Computed values

1. Hf(OtBu)4 adsorbed on bare Ru(0001), coverage 0.63 per nm², intact: r²SCAN+rVV10 shortest Hf-Ru bond length between adsorbate and surface 2.59 Å, shortest O-Ru bond length between adsorbate and surface 2.19 Å, shortest H-Ru bond length between adsorbate and surface 2.00 Å, largest change in hafnium-oxygen bond length on adsorption 0.247 Å, largest change in carbon-hydrogen bond length on adsorption 0.032 Å, largest change in carbon-oxygen bond length on adsorption 0.028 Å